Calculations on Pd₂S (space group I4₁/amd, No. 141) with r2SCAN+rVV10 yield a volume of 16.5 Å³ per atom.

With r²SCAN, we obtain for Cr₃B₇O₁₃Br (space group F4̄3c, No. 219) a formation energy of -2.39 eV per atom.

With r²SCAN, we obtain for MoFe₃Al₆Si₂ (space group C222, No. 21) a density of 5.12 g/cm³, an energy above competing phases of 60 meV/atom and a cohesive energy of 4.46 eV/atom.

Calculations on La₂CuFeO₅ (space group P6̄m2, No. 187) with r2SCAN+U yield a net magnetic moment of 0.00 μB per atom.

With r²SCAN, we obtain for Pt₉Si (space group Pmma, No. 51) a volume of 15.3 Å³ per atom.

With r²SCAN, we obtain for the (110) surface of CuNbPtS4 (space group I-4) (remark: may be polar) a surface energy of 0.62 J/m².

With r²SCAN, we obtain for MnCoRu₆ (space group Pmm2, No. 25) a calculated band gap of 0.00 eV.

With G0W0 from HSE06 with spin-orbit coupling, we obtain for LiBi2AsTe2 (space group P-3m1) an inversion energy by G0W0 (negative if inverted) of -0.25 eV, a margin of the class by G0W0 of 0.24 eV and a lasting inversion energy by G0W0 of -0.24 eV.